Sc3CuGa5 (P-62m) by DFT (PBEsol) → minimum optical phonon frequency ω_min at the Γ point (imaginary modes negative) 103.4 cm⁻¹, basal-plane resistivity due to electron-phonon scattering at 300 K 39.44 μΩ·cm, phonon-limited resistivity along the c axis at 300 K 47.57 μΩ·cm, λe-ph 0.456, electron MFP at 300 K 4.677 nm
Ca2TaNO3 (Cmcm) by HSE06 hybrid DFT (remark: without LO-TO splitting) → highest phonon wavenumber at q = 0 (without LO–TO splitting) 1039 cm⁻¹